Br4 Cl2 Mn1 Tl2 (I4/mmm, no. 139) / PBEsol (remark: doubtful: the cell and its end members may not have kept one structure) / mixing energy relative to Tl2MnBr6 and Tl2MnCl6 in the Fm-3m structure: -0.677 meV per atom
Br2 Cl4 Mn1 Tl2 (I4/mmm, no. 139) / HSE06 (remark: doubtful: it includes the strain energy of another functional's geometry) / mixing energy relative to Tl2MnBr6 and Tl2MnCl6 in the Fm-3m structure: -0.202 meV per atom